Q: What does r2SCAN+rVV10 give for a (110) superlattice of perovskite BaTiO3 and BaZrO3 (2 and 2 cation planes in turn, stress-free, space group Pma2) (remark: not checked against measurements)?
A: The average Ba bond length is 2.896 Å, the shortest Ba bond length is 2.766 Å, the effective coordination number of Ba is 11.8, the max. Ba displacement from ideal site is 0.12 Å, the average Ti bond length is 1.945 Å and the shortest Ti bond length is 1.814 Å.